Computed values

Compound & Space group & System & Method & Remark & Result \\
\hline
In$_5$PAsSb$_3$ & Imm2 & neutral indium monovacancy (site 3 of 5), 30-atom simulation cell & HSE & - & calculated occupied-unoccupied gap 0.000 eV \\
Mg$_4$KSb$_3$ & P4/mmm & neutral antimony monovacancy (8-fold site), 32-atom simulation cell & HSE & - & calculated occupied-unoccupied gap 0.000 eV \\
Al$_5$GaN$_4$P$_2$ & P3m1 & neutral antisite aluminum on the phosphorus sublattice (next to 4 Al), 36-atom simulation cell & HSE & - & calculated occupied-unoccupied gap 0.000 eV \\
Sn$_4$GeSe$_5$ & I4 & lead incorporated on the germanium sublattice, 1 of 4 replaced & GGA-PBEsol & - & calculated occupied-unoccupied gap 0.138 eV \\
TiZrHf$_2$AsS$_7$ & P1 & dopants far apart & rVV10 & - & calculated occupied-unoccupied gap 0.000 eV \\
NbIrCuAl & F-43m & Ge substituting for Al, 1 in 8 & BEEF-vdW & - & calculated occupied-unoccupied gap 0.000 eV \\
W$_2$InCuO$_8$ & P2 & neutral native tungsten interstitial, 24-atom simulation cell & MS1 & - & calculated occupied-unoccupied gap 0.148 eV \\
Ga$_3$In$_5$Se$_8$ & Pm & neutral gallium monovacancy (site 1 of 3), 32-atom simulation cell & HISS & - & calculated occupied-unoccupied gap 0.000 eV \\
Si$_3$Ge$_2$Sn & Pmm2 & indium incorporated on the tin sublattice (site 1 of 2), 1 of 4 replaced & vdW-DF2 & - & calculated occupied-unoccupied gap 0.000 eV \\
Ca5CoO6 & C2/m & neutral Ca interstitial, 36-atom cell & HSE & - & calculated occupied-unoccupied gap 2.484 eV; net magnetic moment of the simulation cell (spin only) 7 μB; largest atomic spin magnetic moment 2.723 μB \\
CrSi$_2$ & Fddd & - & r²SCAN & - & calculated occupied-unoccupied gap 0.136 eV \\
Ga$_2$In$_3$Sc$_3$N$_8$ & P2/m & neutral scandium monovacancy (site 2 of 2), 32-atom simulation cell & HSE & - & calculated occupied-unoccupied gap 0.000 eV; net magnetic moment of the simulation cell (spin only) 3 μB; largest atomic spin magnetic moment 0.328 μB \\
Nb2Ga3Al3 & P-4m2 & Ta substituting for Nb, 1 in 8 & BEEF-vdW & - & calculated occupied-unoccupied gap 0.000 eV \\
In4Ga4As3Sb5 & Pmm2 & - & GAM & - & calculated occupied-unoccupied gap 0.000 eV \\
TaP & I4$_1$md & manganese incorporated on the tantalum sublattice, 1 of 18 replaced & optB88-vdW & - & calculated occupied-unoccupied gap 0.000 eV \\
SnCdPb$_2$S$_4$ & Pmm2 & neutral antisite tin on the lead sublattice (site 1 of 2), 32-atom simulation cell & HSE & - & calculated occupied-unoccupied gap 0.046 eV \\
NiCuSrF$_6$ & C2 & neutral native copper interstitial, 27-atom simulation cell & LC-ωPBE & - & calculated occupied-unoccupied gap 5.480 eV; net magnetic moment of the simulation cell (spin only) 8 μB; largest atomic spin magnetic moment 1.779 μB \\
InGa5As5Sb & Pm & - & r²SCAN & - & calculated occupied-unoccupied gap 0.179 eV \\
Na$_2$SVO$_4$F$_3$ & P$\bar{1}$ & neutral sodium monovacancy (next to 2 F and 5 O), 44-atom simulation cell & HISS & - & calculated occupied-unoccupied gap 0.914 eV; net magnetic moment of the simulation cell (spin only) 7 μB; largest atomic spin magnetic moment 1.643 μB \\
SnPbSSe & P2/m & gallium incorporated on the lead sublattice (next to 4 S and 2 Se), 1 of 8 replaced & BLYP & - & calculated occupied-unoccupied gap 0.000 eV \\
rocksaline MoMgN$_2$ & - & chromium incorporated on the molybdenum sublattice, 25% Cr doping & HSE & doubtful: the step to a band edge, which was taken from another method's bands, may not hold here & calculated occupied-unoccupied gap 0.000 eV \\
AlIn$_5$As$_4$Sb$_2$ & P1 & neutral arsenic monovacancy (site 1 of 4), 24-atom simulation cell & GGA-PBEsol & - & calculated occupied-unoccupied gap 0.000 eV \\
Al$_6$GaP$_6$As & R3m & neutral phosphorus monovacancy (site 2 of 6), 42-atom simulation cell & HSE & - & calculated occupied-unoccupied gap 0.000 eV \\
Ga$_3$In$_4$P$_3$As$_4$ & Cm & neutral antisite phosphorus on the gallium sublattice (site 1 of 3), 42-atom simulation cell & N12 & - & calculated occupied-unoccupied gap 0.000 eV \\